Computed values

Q: What does transition-state theory on rev-vdW-DF2//r2SCAN+rVV10 give for the reaction OH* + toluidine → C7H8N* + H2O (toluidine = p-toluidine) on amorphous HfO2 with 6.7 OH per nm² (1.19 nm² cell, gas at 10 Pa) (remark: not checked against measurements; one patch of a glass that a learned potential made)?
A: The log10 k$_{des}$ (k$_{des}$ in s⁻¹) for the gaseous product at 250 °C is 9.2.